compound	symmetry	functional	cell volume per atom [Å³ per atom]
YLuSi2O7	No. 5	GGA-PBE	13